DFT results

reaction HI* → H* + I* on Rh(111) precovered with 2.5 Me-amd per nm², 1.57 nm² cell, Me-amd: N,N'-dimethylacetamidinate
functional: rev-vdW-DF2
remark: the saddle is mainly another motion than the bond's breaking
length of the breaking I-H bond in the transition state: 1.74 Å
magnitude of the TS imaginary frequency with the slab atoms held fixed: 311 cm^-1
total net Bader charge of the adsorbed species in the TS geometry: 0.10 e
ΔE_ZPE‡ for the forward reaction: -0.01 eV